rev-vdW-DF2 run on monoclinic MoVPtWSe8 in P2 (remark: doubtful: the cell and its end members may not have kept one structure) finished: E_mix (ref. MoVPt2Se8 and MoVW2Se8, both P2) = 22.96 meV atom⁻¹